{"compound": "Sn3Ge6Se4S2Te3", "space_group": "Cm", "method": "GLLB-SC", "remark": "doubtful", "hole conductivity effective mass (directional harmonic mean) [m_0]": 0.177}
{"compound": "Ga7P4Sb3", "space_group": "R3", "method": "PET-OMAD-S (machine-learned potential)", "E_form [eV atom⁻¹]": -0.25}